Simulation summary

Formula & Space group & Case & Functional & Remark & Result \\
\hline
FeGeSi30 & P1 & (01-1) surface, no spin & DFT-r2SCAN & may be polar & surface energy σ 1.46 J/m2 \\
Mg$_{13}$Al$_{16}$ & #217 & - & DFT-r2SCAN & - & shear modulus 17 GPa; elastic modulus (E) 45 GPa \\
YCo$_4$B$_2$C & #65 & - & DFT-r2SCAN & - & shear modulus 77 GPa; elastic modulus (E) 201 GPa \\
Mg$_5$Ta$_4$O$_{15}$ & #1 & - & DFT-r2SCAN & - & bulk modulus B 171 GPa \\